Crystal & Symmetry & Theory & Result \\
\hline
monoclinic Hg₂CdS₃ & Cc, monoclinic & DFT-PBEsol & shear modulus (Hill average) 16.21 GPa; Young's modulus (Hill average) 44.64 GPa; Poisson's ratio (Hill average) 0.377; longitudinal speed of sound in a polycrystal 3.499 km/s; transverse speed of sound in a polycrystal 1.554 km/s; elastic Debye temperature 178.2 K \\
tetragonal Pd₄Fe & I4/m, tetragonal & MEAM (force field) & shear modulus (Hill average) 45.38 GPa; Young's modulus (Hill average) 125.4 GPa; elastic constant C11 223.0 GPa; elastic constant C12 143.2 GPa; elastic constant C13 161.2 GPa; elastic constant C33 213.5 GPa \\
monoclinic Ga₂InAl₅Te₂Se₆ & Pm, monoclinic & PET-MAD-S 1.6+D3(BJ) (machine-learned potential) & shear modulus (Hill average) 18.80 GPa; Young's modulus (Hill average) 46.79 GPa; highest zone-centre vibration of the computed cell 437.6 cm⁻¹; energy of mixing from In3GaTeSe3 and Al3GaTeSe3 in the R3m structure -1.031 meV/atom; Poisson's ratio (Hill average) 0.244 \\
tetragonal CoZrHfSi₂ & I-4m2, tetragonal & PET-OMat-S (machine-learned potential) & shear modulus (Hill average) 49.91 GPa; Young's modulus (Hill average) 134.5 GPa; elastic constant C11 195.7 GPa; elastic constant C12 130.1 GPa; elastic constant C13 102.6 GPa; elastic constant C33 261.9 GPa \\
triclinic SnHg₂GeAsP₃ & P1, triclinic & MACE-MPA-0+D3(BJ) (machine-learned potential) & shear modulus (Hill average) 18.10 GPa; Young's modulus (Hill average) 50.02 GPa; highest zone-centre vibration of the computed cell 341.2 cm⁻¹; energy of mixing from Hg2SnGeAs4 and Hg2SnGeP4 in the I-4 structure -0.139 meV/atom; Poisson's ratio (Hill average) 0.382; longitudinal speed of sound in a polycrystal 3.815 km/s \\
cubic NpY₃Sb₄ & Pm-3m, cubic & PET-OMat-S (machine-learned potential) & shear modulus (Hill average) 31.19 GPa; Young's modulus (Hill average) 79.02 GPa; highest zone-centre vibration of the computed cell 158.2 cm⁻¹; energy of mixing from NpSb and YSb in the Fm-3m structure 3.604 meV/atom; Poisson's ratio (Hill average) 0.267; longitudinal speed of sound in a polycrystal 3.791 km/s \\
Ta3W4Mo & P4/mmm & EAM (force field) & shear modulus (Hill average) 111.8 GPa; Young's modulus (Hill average) 292.4 GPa; elastic constant C11 379.5 GPa; elastic constant C12 188.2 GPa; elastic constant C13 188.6 GPa; elastic constant C33 384.9 GPa \\
trigonal Zn₂Ba₂O₂SeTe & P3m1, trigonal & SevenNet-l3i5 (machine-learned potential) & shear modulus (Hill average) 20.59 GPa; Young's modulus (Hill average) 53.52 GPa; elastic constant C11 75.76 GPa; elastic constant C12 34.97 GPa; elastic constant C13 28.45 GPa; elastic constant C33 67.08 GPa \\
rhombohedral TaTlF₆ & R-3m, rhombohedral & SevenNet-0 (machine-learned potential) & shear modulus (Hill average) 6.95 GPa; Young's modulus (Hill average) 18.69 GPa; elastic constant C11 38.23 GPa; elastic constant C12 22.21 GPa; elastic constant C13 10.40 GPa; elastic constant C33 25.83 GPa \\
tetragonal CuAuPtTi & I-4m2, tetragonal & PET-MAD-S 1.6 (machine-learned potential) & shear modulus (Hill average) 53.82 GPa; Young's modulus (Hill average) 146.1 GPa; elastic constant C11 206.4 GPa; elastic constant C12 142.8 GPa; elastic constant C13 149.0 GPa; elastic constant C33 255.0 GPa \\
monoclinic In₂MgS₂Te₂ & C2, monoclinic & DFT-r2SCAN & shear modulus (Hill average) 14.86 GPa; Young's modulus (Hill average) 38.14 GPa; Poisson's ratio (Hill average) 0.283; longitudinal speed of sound in a polycrystal 3.341 km/s; transverse speed of sound in a polycrystal 1.838 km/s; elastic Debye temperature 194.3 K \\
triclinic PbSnCd₂PAs₃ & P1, triclinic & SevenNet-0 (machine-learned potential) & shear modulus (Hill average) 12.19 GPa; Young's modulus (Hill average) 33.48 GPa; highest zone-centre vibration of the computed cell 303.6 cm⁻¹; energy of mixing from Cd2Sn2PAs3 and Cd2Pb2PAs3 in the C2 structure -13.89 meV/atom; Poisson's ratio (Hill average) 0.373; longitudinal speed of sound in a polycrystal 3.273 km/s \\
monoclinic In₄TeS₃ & Pm, monoclinic & PET-MAD-S 1.6+D3(BJ) (machine-learned potential) & shear modulus (Hill average) 18.64 GPa; Young's modulus (Hill average) 46.63 GPa; highest zone-centre vibration of the computed cell 314.2 cm⁻¹; Poisson's ratio (Hill average) 0.251; longitudinal speed of sound in a polycrystal 3.195 km/s; transverse speed of sound in a polycrystal 1.843 km/s \\
triclinic Pd₃Co₄FeB₈ & P1, triclinic & PET-OMat-S (machine-learned potential) & shear modulus (Hill average) 91.79 GPa; Young's modulus (Hill average) 246.5 GPa; highest zone-centre vibration of the computed cell 788.9 cm⁻¹; energy of mixing from CoPdB2 and FeCoB2 in the P21/c structure 5.913 meV/atom; Poisson's ratio (Hill average) 0.343; longitudinal speed of sound in a polycrystal 6.832 km/s \\
orthorhombic Pt₅W & Cmmm, orthorhombic & EAM (force field) & shear modulus (Hill average) 42.18 GPa; Young's modulus (Hill average) 119.2 GPa; Poisson's ratio (Hill average) 0.413; longitudinal speed of sound in a polycrystal 3.719 km/s; transverse speed of sound in a polycrystal 1.430 km/s; elastic Debye temperature 193.4 K \\
monoclinic Sc₆GeTe₂S₃ & C2, monoclinic & PET-OMat-S (machine-learned potential) & shear modulus (Hill average) 41.92 GPa; Young's modulus (Hill average) 106.0 GPa; highest zone-centre vibration of the computed cell 301.7 cm⁻¹; energy of mixing from Sc6GeS5 and Sc6GeTe5 in the C2/m structure 59.64 meV/atom; Poisson's ratio (Hill average) 0.264; longitudinal speed of sound in a polycrystal 5.354 km/s \\
tetragonal Co₈Fe & I4/mmm, tetragonal & MEAM (force field) & shear modulus (Hill average) 84.04 GPa; Young's modulus (Hill average) 221.5 GPa; elastic constant C11 336.6 GPa; elastic constant C12 106.0 GPa; elastic constant C13 164.8 GPa; elastic constant C33 277.9 GPa \\
tetragonal Al₈In & I4/mmm, tetragonal & SevenNet-0 (machine-learned potential) & shear modulus (Hill average) 7.15 GPa; Young's modulus (Hill average) 20.65 GPa; elastic constant C11 66.24 GPa; elastic constant C12 62.88 GPa; elastic constant C13 51.04 GPa; elastic constant C33 82.85 GPa \\
Cs4Cu2SbBi & Amm2 & MACE-MPA-0 (machine-learned potential) & shear modulus (Hill average) 4.57 GPa; Young's modulus (Hill average) 12.24 GPa; Poisson's ratio (Hill average) 0.339 \\
trigonal CdAgNaSe₂ & P3m1, trigonal & DFT-PBEsol & shear modulus (Hill average) 12.89 GPa; Young's modulus (Hill average) 34.35 GPa; elastic constant C11 65.52 GPa; elastic constant C12 33.38 GPa; elastic constant C13 19.14 GPa; elastic constant C33 43.98 GPa \\
monoclinic Be₄SiC₃N₈ & C2, monoclinic & PET-OMAD-S+D3(BJ) (machine-learned potential) & shear modulus (Hill average) 240.8 GPa; Young's modulus (Hill average) 567.8 GPa; highest zone-centre vibration of the computed cell 1114 cm⁻¹; energy of mixing from BeCN2 and BeSiN2 in the I-42d structure 71.00 meV/atom; Poisson's ratio (Hill average) 0.179; longitudinal speed of sound in a polycrystal 13.56 km/s \\
hexagonal AlCo₅ & P-62m, hexagonal & EAM (force field) & shear modulus (Hill average) 52.79 GPa; Young's modulus (Hill average) 142.6 GPa; elastic constant C11 204.4 GPa; elastic constant C12 130.2 GPa; elastic constant C13 116.9 GPa; elastic constant C33 317.3 GPa \\
orthorhombic PdCs₂TeSe & Pmc2₁, orthorhombic & DFT-HSE06 & shear modulus (Hill average) 5.50 GPa; Young's modulus (Hill average) 15.29 GPa; Poisson's ratio (Hill average) 0.389; longitudinal speed of sound in a polycrystal 2.375 km/s; transverse speed of sound in a polycrystal 1.012 km/s; elastic Debye temperature 103.4 K \\
tetragonal SnNi₂La₂ & P4/mbm, tetragonal & PET-OMat-S (machine-learned potential) & shear modulus (Hill average) 20.80 GPa; Young's modulus (Hill average) 56.56 GPa; elastic constant C11 83.22 GPa; elastic constant C12 57.87 GPa; elastic constant C13 58.90 GPa; elastic constant C33 86.60 GPa \\
Ca3IrIn3Ge2 & P-62m & PET-OMAD-S (machine-learned potential) & shear modulus (Hill average) 37.63 GPa; Young's modulus (Hill average) 94.45 GPa; elastic constant C11 106.0 GPa; elastic constant C12 29.05 GPa; elastic constant C13 53.18 GPa; elastic constant C33 97.76 GPa \\
tetragonal Ni₆VSi & P4/mmm, tetragonal & PET-OMat-S (machine-learned potential) & shear modulus (Hill average) 95.85 GPa; Young's modulus (Hill average) 249.9 GPa; elastic constant C11 303.7 GPa; elastic constant C12 163.6 GPa; elastic constant C13 171.4 GPa; elastic constant C33 291.1 GPa \\
trigonal InBPSb & P3m1, trigonal & PET-OMAD-S (machine-learned potential) & shear modulus (Hill average) 42.47 GPa; Young's modulus (Hill average) 106.9 GPa; elastic constant C11 132.1 GPa; elastic constant C12 41.18 GPa; elastic constant C13 34.07 GPa; elastic constant C33 186.5 GPa \\
FePd2SeS & Ima2 & PET-OMat-S (machine-learned potential) & shear modulus (Hill average) 43.81 GPa; Young's modulus (Hill average) 116.7 GPa; highest zone-centre vibration of the computed cell 390.8 cm⁻¹; energy of mixing from FePd2Se2 and FePd2S2 in the Ibam structure 5.388 meV/atom; Poisson's ratio (Hill average) 0.332; longitudinal speed of sound in a polycrystal 4.608 km/s \\
monoclinic Ni₂YLaO₅ & Pm, monoclinic & DFT-r2SCAN & shear modulus (Hill average) 61.85 GPa; Young's modulus (Hill average) 163.5 GPa; energy of mixing from La2Ni2O5 and Y2Ni2O5 in the P42/m structure 12.67 meV/atom; Poisson's ratio (Hill average) 0.322; longitudinal speed of sound in a polycrystal 6.069 km/s; transverse speed of sound in a polycrystal 3.112 km/s \\
monoclinic ZrMgLiNaSe₄ & P2/m, monoclinic & MACE-MPA-0 (machine-learned potential) & shear modulus (Hill average) 23.54 GPa; Young's modulus (Hill average) 59.62 GPa; highest zone-centre vibration of the computed cell 268.4 cm⁻¹; energy of mixing from Na2MgZrSe4 and Li2MgZrSe4 in the P2/m structure 16.17 meV/atom; Poisson's ratio (Hill average) 0.267; longitudinal speed of sound in a polycrystal 4.158 km/s \\
hexagonal magnesium boron nitride (Mg₃BN₃) & P6₃/m, hexagonal & PET-OMat-S (machine-learned potential) & shear modulus (Hill average) 85.98 GPa; Young's modulus (Hill average) 211.2 GPa; elastic constant C11 273.7 GPa; elastic constant C12 57.24 GPa; elastic constant C13 86.34 GPa; elastic constant C33 173.3 GPa \\
Cs2K3NaI6 & Cm & MACE-MPA-0 (machine-learned potential) & shear modulus (Hill average) 5.02 GPa; Young's modulus (Hill average) 13.01 GPa; highest zone-centre vibration of the computed cell 126.0 cm⁻¹; energy of mixing from CsK2I3 and CsNa2I3 in the P-3m1 structure 5.068 meV/atom; Poisson's ratio (Hill average) 0.295; longitudinal speed of sound in a polycrystal 2.268 km/s \\